{"formula": "amorphous TiO2 with 4.1 OH per nm²", "case": "reaction Ru(PhEt)(Et-chd) → Ru(PhEt)* + Et-chd (Ru(PhEt)(Et-chd) = (1-ethyl-1,4-cyclohexadiene)(ethylbenzene)ruthenium), 1.46 nm² cell", "xc": "r2SCAN+rVV10", "remark": "this method missed its lab check on barriers; a higher saddle may lie on the way; a lower path may exist; crowded by its periodic images; its electronic state is in doubt; may be too low, as electrons probably enter the slab's coarsely sampled conduction band; one patch of a glass that a learned potential made", "ΔE‡ (from the adsorbed state) [eV]": 1.24}
{"formula": "Σ3 (110) twist grain boundary in fcc Ir", "xc": "DFT-PBEsol", "remark": "not checked against measurements; the cut leaves faces that lie above the crystal's plain ones", "work of separation per unit area [J/m^2]": 5.70}
{"formula": "N₂O on Mo(110) bearing a (2×1) half layer of O at threefold sites", "case": "coverage 0.89 per nm², intact", "xc": "vdW-DF2", "remark": "not checked against measurements; at best metastable, as a reacted form is lower in r2SCAN+rVV10", "adsorption energy, defined as E(adsorbate/surface) − E(surface) − E(free adsorbate) [eV]": -0.28}
{"formula": "NbAl3", "sg": "I4/mmm", "case": "(211) surface, outer planes as cut: Al/Al/Nb/Al at depths of 0.0/0.4/0.8/1.3 Å, axes: 3.8 × 3.8 × 8.6 Å", "xc": "RPBE//rev-vdW-DF2", "remark": "not checked against measurements", "E_vac − E_F [eV]": 4.3}
{"formula": "CuI···NH₃ precursor complex on the gas-phase oxidative-addition pathway to CuH(NH₂)I", "case": "singlet", "xc": "r2SCAN-D4//ωB97X-D3(BJ)", "remark": "not checked against measurements", "H_rel (298 K, separated reactants as zero) [kJ mol⁻¹]": -167.6}
{"formula": "the gas-phase dissociation SbBr⁺ → Sb⁺ + Br", "xc": "ωB97M-V//ωB97X-D3(BJ)", "remark": "not checked against measurements; an atom's spin-orbit lowering may be too small", "0 K dissociation energy [eV]": 2.94}
{"formula": "clean TiN(100)", "case": "reaction Mo(NMe2)4 → C8H23MoN4* + H* (by C-H scission, on the surface's metal atoms; Mo(NMe2)4 = tetrakis(dimethylamido)molybdenum) at a full inhibitor layer of bis(dimethylamino)dimethylsilane (bound by SiMe2(NMe2)2 → SiC4H12N* + C2H6N*; 1.1 per nm²), 1.78 nm² cell", "xc": "optB88-vdW//r2SCAN+rVV10", "remark": "not checked against measurements; its electronic state is in doubt; other bonds change too", "E(adsorbed products) − E(separated reactants) [eV]": -0.14}
{"formula": "tetragonal (P42/nmc) HfO₂ doped with Si on 3.12% of the cation sites, plus uncompensated vacancies on 1.56% of the O sites", "case": "stress-free, one quasi-random Hf31SiO63 cell", "xc": "DFT-r2SCAN", "remark": "the same calculation in r2SCAN+rVV10 missed its lab check; the tetragonal cell is distorted, and is tetragonal only on average; the cell is held, and may deform if free; linear only in small fields; functionals disagree widely", "direction-averaged clamped-strain static permittivity": 33.0, "lowest principal clamped static permittivity ε^S": 18.3, "intermediate principal clamped static permittivity ε^S": 36.0, "greatest principal value of the static relative permittivity tensor at zero strain change": 44.8}
{"formula": "adsorbed SiH₄ + adsorbed I → adsorbed SiH₃ + adsorbed HI on Si-terminated tetragonal MoSi₂(112)", "xc": "optB88-vdW//rev-vdW-DF2", "remark": "not checked against measurements", "reaction energy for separately adsorbed reactants and products [eV]": 0.75}
{"formula": "pair of neutral Ar and Y atoms in vacuum", "case": "lowest electronic state found, spin-unrestricted", "xc": "scalar-relativistic r2SCAN", "expectation value of the S² operator with the atoms 2 Å apart": 0.82, "expectation value of the S² operator with the atoms 2.2 Å apart": 1.20, "expectation value of the S² operator with the atoms 2.4 Å apart": 1.22, "expectation value of the S² operator with the atoms 2.6 Å apart": 1.23, "expectation value of the S² operator with the atoms 2.8 Å apart": 1.23, "expectation value of the S² operator with the atoms 3 Å apart": 1.23}
{"formula": "zinc blende InP", "case": "complex formed by a P-on-In antisite and Si incorporated on the In sublattice (P_In–Si_In), charge +1, Cs symmetry, local vibrational mode: the 4th highest of 10 found about its light atoms", "xc": "DFT-r2SCAN", "remark": "the defect has a further local mode, which wasn't calculated; further local modes may be missing", "KE(defect P)/KE(mode)": 0.42, "modal kinetic energy fraction (one P at 2.27 Å from the defect P)": 0.35, "fraction of the mode's kinetic energy on one P atom 2.29 Å from the defect P (larger fraction of 2 such atoms)": 0.09, "fraction of the mode's kinetic energy on a P atom 2.29 Å from the defect P (smaller fraction of 2 such atoms)": 0.07, "angle of the mode eigenvector to a ⟨111⟩ axis at the defect's phosphorus atom [deg]": 15}
{"formula": "clean copper (111) surface", "case": "reaction [C4H9S]* + Ta(NMe2)5 → NMe2* + [C4H9S]Ta(NMe2)4 (Ta(NMe2)5 = pentakis(dimethylamido)tantalum) at a full inhibitor layer of butanethiol (bound by BuSH → C4H9S* + ½ H2; 6.1 per nm²), 1.48 nm² cell", "xc": "rev-vdW-DF2//r2SCAN+rVV10", "remark": "not checked against measurements; a surface atom is drawn up, over an unknown barrier; an inhibitor lifts off the surface, over an unknown barrier; includes a rearrangement of the surface; the top may be a constrained point on the way into the layer", "ΔE‡ relative to the separated reactants [eV]": 2.48}
{"formula": "pristine am-InGaZnO₄ surface", "case": "N atom (bonded to 2 C, and to Zn of the surface) of intact adsorbed pyridine, coverage 0.86 per nm²", "xc": "HSE06 ΔSCF on r2SCAN+rVV10 geometries", "remark": "its lab check passed, but had no case like this; one small patch, and a learned potential made the glass", "N 1s BE (vs. E_vac of the adsorbate-free surface, one-point calibration to experiment) [eV]": 406.13}
{"formula": "c-BN", "case": "As interstitial (Asᵢ), charge +3, no free-carrier scattering", "xc": "r2SCAN + T-matrix and Boltzmann transport", "remark": "this method missed its lab check on dopants that give free carriers; the defect's scattering is probably a little low; rough, as it's largely extrapolated to long waves", "k_L (300 K, defect conc. 1e21 cm⁻³) [W/m-K]": 65.2}
{"formula": "the reaction Mo(CH3NCH2)(N(CH3)2)3* → Mo(N(CH3)2)3* + CH3NCH2* on Si-terminated Mo3Si(110)", "xc": "r2SCAN+rVV10//rev-vdW-DF2", "remark": "this method puts whole depositions too far uphill", "reaction energy for separately adsorbed reactants and products [eV]": -0.93}
{"formula": "the aqueous equilibrium [V(H2O)6]²⁺ ⇌ [V(OH)(H2O)5]⁺ + H⁺", "xc": "ωB97M-V/SMD//B3LYP-D4 with no outer waters and a literature proton hydration energy", "remark": "this method missed its lab check; the method's mean absolute error on like measurements is 4.1 log units", "pK_a at 25 °C": 10.1, "standard Gibbs energy of reaction (Δ_rG°) at 25 °C [kJ mol⁻¹]": 57.5}